We ran HSE06 on Al₈N₂P₄SbAs (space group No. 38) (-2.25% uniaxial strain along [001]) and found that its calculated electronic band gap is 0.00 eV.

When ZnAuAs (space group No. 129) is calculated with MACE-MPA-0 (machine-learned potential), the total energy with respect to the F-43m-ordered phase is 34.47 meV/atom.